DFT results

- ordered InAs0.8Sb0.2 (I-4, no. 82), shear strain of +1.2% between the [001] and [110] directions: GFN1-xTB (tight binding) energy relative to the unstrained cell 0.213 meV/atom, shear stress 0.196 GPa
- AlN (aluminum nitride), shear strain of +1.12% between the [0001] and [11-20] directions: BEEF-vdW energy relative to the unstrained cell 0.478 meV/atom, shear stress 1.290 GPa
- CrAs2 (chromium diarsenide) (C2/m, no. 12), uniaxial strain ε = +4.5% along [001]: PET-OMat-S (machine-learned potential) energy relative to the unstrained cell 18.85 meV/atom, uniaxial stress, positive in tension 8.391 GPa
- ZnAlAsS (R3m, no. 160), (10-10)-plane biaxial strain: +1%: PET-MAD-S 1.6 (machine-learned potential) energy relative to the unstrained cell 1.758 meV/atom, mean in-plane stress, positive in tension 1.315 GPa
- Cs2SeI4 (I4/mmm), -2.4% biaxial strain in the (001) plane: WC energy relative to the unstrained cell 2.681 meV/atom, mean in-plane stress, positive in tension -0.356 GPa
- ordered PtS0.5Se0.5 (P-4m2, no. 115), uniaxial strain ε = -2% along [110]: PET-OMAD-S (machine-learned potential) energy relative to the unstrained cell 0.527 meV/atom, uniaxial stress, positive in tension -0.442 GPa
- ordered Cd0.25Zn0.75Se0.25Te0.75 (Amm2, no. 38), (010)-plane biaxial strain: +1%: PET-OMAD-S (machine-learned potential) energy relative to the unstrained cell 1.470 meV/atom, mean in-plane stress, positive in tension 0.849 GPa
- LiHfIrGe (F-43m), +4.5% shear strain between [001] and [110]: BEEF-vdW energy relative to the unstrained cell 9.657 meV/atom, shear stress 4.461 GPa
- ordered GeS0.2Se0.4Te0.4 (R3m, no. 160), (0001)-plane biaxial strain: -1%: r²SCAN energy relative to the unstrained cell 1.437 meV/atom, mean in-plane stress, positive in tension -0.900 GPa
- ordered Mg0.5Cd0.25Zn0.25Se (P-4m2, no. 115), (110)-plane biaxial strain: -2%: r²SCAN energy relative to the unstrained cell 3.592 meV/atom, mean in-plane stress, positive in tension -1.133 GPa
- KBr2 (C2/m), +1.5% biaxial strain in the (100) plane: GGA-PBEsol energy relative to the unstrained cell 0.656 meV/atom, mean in-plane stress, positive in tension 0.181 GPa
- TiSi2C3 (P63mc), +1% uniaxial strain along [0001]: PET-MAD-S 1.6 (machine-learned potential) energy relative to the unstrained cell 1.289 meV/atom, uniaxial stress, positive in tension 3.835 GPa
- B2AsN (P-4m2, no. 115), (001)-plane biaxial strain: +0.5%: r²SCAN energy relative to the unstrained cell 0.663 meV/atom, mean in-plane stress, positive in tension 2.216 GPa
- hexagonal lithium iodate, (0001)-plane biaxial strain: -0.8%: PET-OMAD-S+D3(BJ) (machine-learned potential) energy relative to the unstrained cell 0.690 meV/atom, mean in-plane stress, positive in tension -1.148 GPa
- wurtzite BeO (P63mc), +6.75% shear strain between [1-100] and [11-20]: r²SCAN energy relative to the unstrained cell 16.39 meV/atom, shear stress 11.35 GPa
- zinc-blende boron arsenide, shear strain of +1.12% between the [110] and [001] directions: r2SCAN+rVV10 energy relative to the unstrained cell 0.848 meV/atom, shear stress 1.773 GPa
- MgHgSe2 (I-42d), -2% uniaxial strain along [001]: GGA-PBEsol energy relative to the unstrained cell 0.803 meV/atom, uniaxial stress, positive in tension -0.455 GPa
- ordered BaSe0.75Te0.25 (I4/mmm, no. 139), uniaxial strain ε = -0.5% along [110]: r²SCAN energy relative to the unstrained cell 0.136 meV/atom, uniaxial stress, positive in tension -0.226 GPa
- HfPtPdCu (I-4m2, no. 119), (001)-plane biaxial strain: +0.8%: MACE-MPA-0 (machine-learned potential) energy relative to the unstrained cell 1.277 meV/atom, mean in-plane stress, positive in tension 1.597 GPa
- ordered Cd0.8Mg0.2S0.8Se0.2 (R3m, no. 160), (11-20)-plane biaxial strain: +2.4%: r²SCAN energy relative to the unstrained cell 8.195 meV/atom, mean in-plane stress, positive in tension 2.152 GPa
- wurtzite Si0.5Ge0.5 (P6_3mc, no. 186), shear strain of +1.2% between the [11-20] and [0001] directions: r²SCAN energy relative to the unstrained cell 0.486 meV/atom, shear stress 0.609 GPa
- rhombohedral boron nitride, uniaxial strain ε = +1.5% along [11-20]: GFN1-xTB (tight binding) energy relative to the unstrained cell 4.871 meV/atom, uniaxial stress, positive in tension 11.15 GPa
- chalcopyrite copper gallium diselenide, (110)-plane biaxial strain: +2.25%: PET-OMat-S+D3(BJ) (machine-learned potential) energy relative to the unstrained cell 8.378 meV/atom, mean in-plane stress, positive in tension 2.704 GPa
- Rb2InBiI6 (R-3, no. 148), (11-20)-plane biaxial strain: -2.4%: GGA-PBEsol energy relative to the unstrained cell 2.718 meV/atom, mean in-plane stress, positive in tension -0.401 GPa